interstitial-C-containing asymmetric Σ27 GB in bcc Mo, planes (1 $\bar{4}$ 1)/($\bar{1}$1 $\bar{4}$ 5), misorientation angle 35.4°, MLIP stability rank 64/67 (rank 1 most stable), solute coverage 0.79 atoms/nm²
functional: r²SCAN
remark: not checked against measurements
binding energy relative to the solute's most stable bulk Mo site, negative when bound: -0.27 eV